KRhTe2 (space group R-3m, rhombohedral) / DFT (PBEsol) / conduction-band effective mass 0.20 mₑ
Ba2SH2 (space group P-3m1, trigonal) / r2SCAN+D3(BJ) / conduction-band effective mass 0.69 mₑ
Tl3FBr2 (space group Immm, orthorhombic) / LDA (VWN) / conduction-band effective mass 0.31 mₑ
HgGa4As4S (space group R3m, rhombohedral) / r2SCAN+D3(BJ) / conduction-band effective mass 0.06 mₑ
BaPdS2O6 (space group C2/c) / DFT (PBEsol) (remark: doubtful) / conduction-band effective mass 3.77 mₑ
TiSi2C3 (space group P3m1) / r2SCAN+D3(BJ)-ATM (remark: doubtful) / conduction-band effective mass 1.10 mₑ
Al2S2Te (space group I4_1md, tetragonal) / HSE06 hybrid DFT / conduction-band effective mass 0.50 mₑ
Mg2Zn3O5 (space group I-4m2) / OFR2 / conduction-band effective mass 0.24 mₑ
ZrPtGe (space group F-43m) / LDA (VWN) / conduction-band effective mass 1.12 mₑ
Fr2Cs3NaH6 (space group Cm, monoclinic) / r2SCAN+SOC / conduction-band effective mass 0.45 mₑ
double perovskite Ba2MgWO6 / rSCAN / conduction-band effective mass 1.15 mₑ
AgCd2AlSe4 (space group I-42m, tetragonal) / optB88-vdW / conduction-band effective mass 0.09 mₑ